First-principles data

r²SCAN+U run on hexagonal Ba₅Cr₃O₁₂F [P6₃] finished: average electron effective mass = 28.00 m₀
r²SCAN+U run on monoclinic Li₂MgVO₄ [P2/m] finished: average electron effective mass = 5.40 m₀